Computed values

[DFT-r2SCAN] tetragonal CdGe₄Te₅ [#139]: ΔHf = -0.08 eV atom⁻¹
[SevenNet-0 (machine-learned potential)] Ca3AsClBr2 [P4/mmm]: ΔHf = -1.94 eV atom⁻¹
[MACE-MPA-0+D3(BJ) (machine-learned potential)] InGa4As2Sb3 [Imm2]: ΔHf = -0.15 eV atom⁻¹
[DFT-r2SCAN] tetragonal Ti₂WIn [#123]: ΔHf = -0.23 eV atom⁻¹
[DFT-PBEsol] orthorhombic LuTaN₂O [#26]: ΔHf = -1.97 eV atom⁻¹
[DFT-PBEsol] hexagonal Mg₂LaCuP₃ [#194]: ΔHf = -0.68 eV atom⁻¹
[DFT (LDA)] hexagonal TaCu₃ [#194]: ΔHf = 0.15 eV atom⁻¹
[DFT-HSE06] CuAl4Si [I41/amd] (remark: doubtful: it includes the strain energy of another functional's geometry): ΔHf = -0.02 eV atom⁻¹
[DFT-PBEsol] rhombohedral WSiC₂ [#160]: ΔHf = 0.30 eV atom⁻¹
[DFT-PBEsol] CsZnTlCl4 [I4mm]: ΔHf = -1.38 eV atom⁻¹
[DFT-r2SCAN] tetragonal Rb₂ZnGeSe₄ [#121]: ΔHf = -0.96 eV atom⁻¹
[DFT-PBEsol] Ti2B [R-3m]: ΔHf = -0.28 eV atom⁻¹